Computed values

compound & space group & method & result \\
\hline
Al$_{23}$O$_{7}$ & P3m1, No. 156 & r²SCAN+rVV10 & equilibrium morphology flatness 1.36; dominant facet family's share of the equilibrium crystal shape (ECS) area 41 %; Wulff-averaged surface energy 1.22 J m⁻²; 5 nm particle formation energy -1.087 eV/atom; sphericity Ψ of the equilibrium particle shape 0.85 \\
KTi4SiO2Te2 & P4/mmm & r2SCAN & shear modulus μ 31 GPa; E-modulus 81 GPa \\